{"compound": "Heusler AlMnNi2", "method": "r2SCAN, for the best-conducting or the mean polarisation", "remark": "above a zero of ε1 at 1.72 eV that is too damped to count", "lowest plasmon energy (best-conducting or mean polarization) [eV]": 16.19}
{"compound": "DyTh3Pd12", "space_group": "P4/mmm", "method": "r2SCAN, for the best-conducting or the mean polarisation", "lowest plasmon energy (best-conducting or mean polarization) [eV]": 0.69}
{"compound": "Sc2NaS3", "space_group": "P6_3/mmc", "method": "r2SCAN, for the best-conducting or the mean polarisation", "remark": "above a zero of ε1 at 1.20 eV that is too damped to count", "lowest plasmon energy (best-conducting or mean polarization) [eV]": 1.71}
{"compound": "PbPdCa", "space_group": "P-62m", "method": "r2SCAN, for the best-conducting or the mean polarisation", "remark": "above a zero of ε1 at 0.90 eV that is too damped to count", "lowest plasmon energy (best-conducting or mean polarization) [eV]": 10.29}
{"compound": "Ni2BiO4", "space_group": "Fd-3m", "method": "r2SCAN, for the best-conducting or the mean polarisation", "remark": "above a zero of ε1 at 0.64 eV that is too damped to count", "lowest plasmon energy (best-conducting or mean polarization) [eV]": 17.97}
{"compound": "Ti5ON4", "space_group": "Immm", "method": "r2SCAN, for the best-conducting or the mean polarisation", "remark": "above a zero of ε1 at 3.20 eV that is too damped to count", "lowest plasmon energy (best-conducting or mean polarization) [eV]": 12.43}
{"compound": "Hf3C2O", "space_group": "C2/m", "method": "r2SCAN, for the best-conducting or the mean polarisation", "remark": "above a zero of ε1 at 2.42 eV that is too damped to count", "lowest plasmon energy (best-conducting or mean polarization) [eV]": 20.21}
{"compound": "ZnNiY2", "space_group": "P2_1/m", "method": "r2SCAN, for the best-conducting or the mean polarisation", "remark": "above a zero of ε1 at 4.82 eV that is too damped to count", "lowest plasmon energy (best-conducting or mean polarization) [eV]": 13.23}
{"compound": "PtMgLiGe", "space_group": "F-43m", "method": "r2SCAN, for the best-conducting or the mean polarisation", "lowest plasmon energy (best-conducting or mean polarization) [eV]": 2.11}
{"compound": "CuPdHf4", "space_group": "Cmmm", "method": "r2SCAN, for the best-conducting or the mean polarisation", "remark": "above a zero of ε1 at 0.93 eV that is too damped to count", "lowest plasmon energy (best-conducting or mean polarization) [eV]": 15.62}
{"compound": "In3Se4", "space_group": "R-3m", "method": "r2SCAN+rVV10, for the best-conducting or the mean polarisation", "remark": "above a zero of ε1 at 1.26 eV that is too damped to count", "lowest plasmon energy (best-conducting or mean polarization) [eV]": 15.49}
{"compound": "WV7", "space_group": "Im-3m", "method": "r2SCAN, for the best-conducting or the mean polarisation", "remark": "above a zero of ε1 at 1.57 eV that is too damped to count", "lowest plasmon energy (best-conducting or mean polarization) [eV]": 10.66}
{"compound": "Zr3O", "space_group": "R-3c", "method": "r2SCAN, for the best-conducting or the mean polarisation", "remark": "above a zero of ε1 at 0.31 eV that is too damped to count", "lowest plasmon energy (best-conducting or mean polarization) [eV]": 14.50}
{"compound": "ZnTi2N", "space_group": "Cmcm", "method": "r2SCAN+rVV10, for the best-conducting or the mean polarisation", "remark": "above a zero of ε1 at 1.32 eV that is too damped to count", "lowest plasmon energy (best-conducting or mean polarization) [eV]": 15.36}
{"compound": "Bi2In2Sc5", "space_group": "Cmce", "method": "r2SCAN+rVV10, for the best-conducting or the mean polarisation", "remark": "above a zero of ε1 at 0.20 eV that is too damped to count", "lowest plasmon energy (best-conducting or mean polarization) [eV]": 13.98}
{"compound": "Pd2Zr4N", "space_group": "Fd-3m", "system": "wavelength: 633, thickness: 10", "method": "r2SCAN, for the best-conducting or the mean polarisation", "remark": "above a zero of ε1 at 0.37 eV that is too damped to count", "lowest plasmon energy (best-conducting or mean polarization) [eV]": 12.91}
{"compound": "FeVAs2", "space_group": "P2_1/m", "system": "wavelength: 633, thickness: 10", "method": "r2SCAN, for the best-conducting or the mean polarisation", "remark": "above a zero of ε1 at 0.71 eV that is too damped to count", "lowest plasmon energy (best-conducting or mean polarization) [eV]": 20.18}
{"compound": "Cr2NiTe4", "space_group": "Fd-3m", "method": "r2SCAN, for the best-conducting or the mean polarisation", "remark": "above a zero of ε1 at 1.12 eV that is too damped to count", "lowest plasmon energy (best-conducting or mean polarization) [eV]": 17.25}
{"compound": "CrTiC2", "space_group": "R-3m", "method": "r2SCAN, for the best-conducting or the mean polarisation", "remark": "above a zero of ε1 at 1.18 eV that is too damped to count", "lowest plasmon energy (best-conducting or mean polarization) [eV]": 12.14}
{"compound": "Nb2Zr2C3", "space_group": "R-3m", "method": "r2SCAN+rVV10, for the best-conducting or the mean polarisation", "remark": "above a zero of ε1 at 1.32 eV that is too damped to count", "lowest plasmon energy (best-conducting or mean polarization) [eV]": 17.30}
{"compound": "InMnPd2", "space_group": "Fm-3m", "method": "r2SCAN, for the best-conducting or the mean polarisation", "remark": "above a zero of ε1 at 2.54 eV that is too damped to count", "lowest plasmon energy (best-conducting or mean polarization) [eV]": 11.89}
{"compound": "CrTa2B2", "space_group": "P4/mbm", "method": "r2SCAN, for the best-conducting or the mean polarisation", "remark": "above a zero of ε1 at 0.33 eV that is too damped to count", "lowest plasmon energy (best-conducting or mean polarization) [eV]": 23.59}
{"compound": "HfSrSb2", "space_group": "R-3m", "method": "r2SCAN+rVV10, for the best-conducting or the mean polarisation", "remark": "above a zero of ε1 at 0.54 eV that is too damped to count", "lowest plasmon energy (best-conducting or mean polarization) [eV]": 14.50}
{"compound": "PtRhMn6", "space_group": "P4/mmm", "method": "r2SCAN, for the best-conducting or the mean polarisation", "remark": "above a zero of ε1 at 0.66 eV that is too damped to count", "lowest plasmon energy (best-conducting or mean polarization) [eV]": 10.86}
{"compound": "Cd2Hg", "space_group": "I4/mmm", "method": "r2SCAN, for the best-conducting or the mean polarisation", "lowest plasmon energy (best-conducting or mean polarization) [eV]": 7.38}
{"compound": "InPdCa", "space_group": "Pnma", "method": "r2SCAN, for the best-conducting or the mean polarisation", "remark": "above a zero of ε1 at 6.26 eV that is too damped to count", "lowest plasmon energy (best-conducting or mean polarization) [eV]": 10.76}
{"compound": "bilayer Ruddlesden-Popper Mo2Sr3O7", "method": "r2SCAN, for the best-conducting or the mean polarisation", "lowest plasmon energy (best-conducting or mean polarization) [eV]": 1.01}
{"compound": "Ni6MnAs", "space_group": "Fm-3m", "method": "r2SCAN+rVV10, for the best-conducting or the mean polarisation", "remark": "above a zero of ε1 at 0.53 eV that is too damped to count", "lowest plasmon energy (best-conducting or mean polarization) [eV]": 17.23}
{"compound": "Pr5Si4", "space_group": "P41212", "system": "wavelength: 633, thickness: 10", "method": "PBEsol, for the best-conducting or the mean polarisation", "remark": "above a zero of ε1 at 0.98 eV that is too damped to count", "lowest plasmon energy (best-conducting or mean polarization) [eV]": 13.18}
{"compound": "TaTmB4", "space_group": "Pbam", "method": "r2SCAN, for the best-conducting or the mean polarisation", "remark": "above a zero of ε1 at 0.98 eV that is too damped to count", "lowest plasmon energy (best-conducting or mean polarization) [eV]": 19.87}
{"compound": "ScTe (scandium monotelluride)", "space_group": "P6_3/mmc", "system": "wavelength: 555, thickness: 200", "method": "PBEsol, for the best-conducting or the mean polarisation", "remark": "above a zero of ε1 at 1.97 eV that is too damped to count", "lowest plasmon energy (best-conducting or mean polarization) [eV]": 16.20}
{"compound": "La3SCl3", "space_group": "Pm-3m", "method": "r2SCAN, for the best-conducting or the mean polarisation", "lowest plasmon energy (best-conducting or mean polarization) [eV]": 3.44}